crystal  space group  system  method  remark  result  observed
ZrCu2Cd  Fm-3m  -  PBE  -  lattice constant a 6.404 Å; density 8.363 g/cm³; mean distance to the nearest neighbour 2.773 Å; shortest distance between two atoms 2.773 Å  -
GaAl3O6  R3  neutral H interstitial, 40-atom cell, from the pure elements  PBEsol  -  formation energy 3.7 eV  -
tetragonal Na4IrO4  I4/m, no. 87  (001) face, 4.8 Å film  PBE  doubtful  net magnetic moment 0.3 μB/atom  -
orthorhombic ZrMo2N3  Cmc2_1, no. 36  -  PBEsol  -  volume 11 Å³/atom  -
cubic RuCoNiAl  F-43m, no. 216  neutral Al on the Ni site (Al_Ni), 32-atom cell, from the pure elements  MACE-MPA-0 (machine-learned potential)  -  formation energy -1.7 eV  -
orthorhombic CoPdGe2  Pmn2_1, no. 31  (100) face, 10.2 Å film  PBE  doubtful: it includes the strain energy of another functional's geometry  surface energy 1.4 J/m2  -
hexagonal Sr2AgAuBi2  P-6m2, no. 187  -  PET-OMAD-S (machine-learned potential)  without LO-TO splitting  highest zone-center phonon frequency 144 cm-1  -
NaCl-type AlAs  -  neutral As on the Al site (As_Al), 54-atom cell  vdW-DF-cx  doubtful  density of states within about 0.4 eV of the Fermi level 0.326 states/eV per atom  -
K2Te  Fm-3m  -  PBEsol  doubtful: it includes the strain energy of another functional's geometry  formation energy -1.0 eV/atom  -
tetragonal Li4BaN2  I4_1/amd, no. 141  (110) face, 5.5 Å film  PET-OMat-S (machine-learned potential)  -  surface energy 0.8 J/m2  -
monoclinic PtCu3Sn4  P2/m, no. 10  Zn substituting for Cu (Zn_Cu) (site 3 of 3), 16.7% Zn  PBE  -  density of states within about 0.4 eV of the Fermi level 0.391 states/eV per atom  -
trigonal ordered ZnSe0.5Te0.5  P3m1, no. 156  neutral Te vacancy (V_Te) (site 1 of 3), 36-atom cell, from the pure elements  PBE  -  formation energy 2.8 eV  -
trigonal Sc2InN3  P-3m1, no. 164  (10-10) face, 8.4 Å film  rev-vdW-DF2  -  electron affinity 3.8 eV  -
rhombohedral CrZnTe2  R-3m, no. 166  (11-20) face, 3.9 Å film  LDA  not the ground state  computed band gap 0.0 eV  -
orthorhombic MgCd2SSe2  Imm2, no. 44  As substituting for S (As_S), under -1.2% of biaxial strain in the (001) plane (on the ordered crystal's own axes), 1 in 5  HSE06  -  computed widest gap near the Fermi level 1.161 eV; largest spin moment on one atom 0.261 μB  -
orthorhombic PdNiZn2  Pmmm, no. 47  (110) face, 8.6 Å film  r2SCAN  -  work function 4.7 eV  -
orthorhombic CuAl4  Immm, no. 71  (001) face, 7.0 Å film  revPBE  -  density of states within about 0.2 eV of the Fermi level 0.430 states/eV per atom  -
monoclinic VSnSe4  C2/m, no. 12  2D sheet, 1 layer  PBEsol  doubtful  spin polarisation near the Fermi level 59.02 %  -
monoclinic HfO2  -  (001) face, 7.8 Å film  HSE06@PBE  -  electron affinity 2.4 eV  HfO2 (phase not stated): electron affinity = 2.5 eV
tetragonal In2GaSn3  I-4m2, no. 119  -  PET-OMAD-S (machine-learned potential)  doubtful: the cell and its end members may not have kept one structure  energy of mixing from GaSn and InSn in the I-4m2 structure 11.04 meV/atom  -
monoclinic ordered Al0.375Ga0.625As  Cm, no. 8  -  MACE-MPA-0 (machine-learned potential)  -  volume 24 Å³/atom  -
rhombohedral TlBiSeTe  R3m, no. 160  (11-20) face, 8.7 Å film  LDA  -  ionization energy 4.8 eV  -
hexagonal BN  P-6m2, no. 187  C substituting for N (C_N) (site 2 of 2), 4.17% C  r2SCAN  -  net spin moment of the cell 1 μB; largest spin moment on one atom 0.318 μB  -
H2Zn4AsPO10  P1  -  r2SCAN  -  computed band gap 3.4 eV  -
orthorhombic NbMoGe4  Pmc2_1, no. 26  Sn substituting for Ge (Sn_Ge) (site 1 of 4), 12.5% Sn  LDA (VWN)  -  density of states within about 0.4 eV of the Fermi level 0.399 states/eV per atom  -
NiAs-type CrSb  P63/mmc  (11-20) surface, 6.0 Å film  LDA  -  work function 4.6 eV  -
trigonal CdHgBe2S4  P3m1, no. 156  (11-20) face, 5.6 Å film  r2SCAN+D3(BJ)-ATM  doubtful: it includes the strain energy of another functional's geometry  surface energy 0.3 J/m2  -
1T-PtSe2  P-3m1  sheet, 2 layers  MS2  -  ionization energy 5.0 eV  -
orthorhombic ordered K0.6Na0.4Cl  Immm, no. 71  (010) face, 12.1 Å film  PBEsol  -  ionization energy 6.3 eV  -
trigonal HfZr2CN2  P3m1, no. 156  neutral Hf vacancy (V_Hf), 24-atom cell, from the pure elements  PBEsol  -  formation energy 5.8 eV  -
monoclinic Ti4N4SO  Cm, no. 8  -  AM05  doubtful  hole mass (harmonic mean over directions) 3.210 m_e  -
ScInO3  R-3  (0001) surface, 4.8 Å film  HSEsol  -  ionization energy 6.3 eV  -